First-principles data

| Compound | Symmetry | Method | Density [g/cm³] | Energy above competing phases [meV/atom] | Cohesive energy [eV/atom] |
|---|---|---|---|---|---|
| Y₂MgSe₄ | #227 | r2SCAN+rVV10 | 4.42 | 7 | 5.02 |